Calculated properties

α-cristobalite SiO₂(101) slab bearing 4.9 single silanols (≡Si-OH) per square nanometer of surface, band of the O-H stretch of weakly hydrogen-bonded OH bonded to Si (the higher in wavenumber of 2 such; one mode per cell) at the reacting site before the step O-SiMe3* + Sn(NMe2)4 → O-Sn(NMe2)3* + SiMe3(NMe2) (earlier: SiMe3(NMe2) binds at O-H and loses NMe2 as HNMe2), 1.6 nm² supercell; PBEsol (remark: not checked against measurements); surface-normal component of the infrared intensity per cell 0.3 km/mol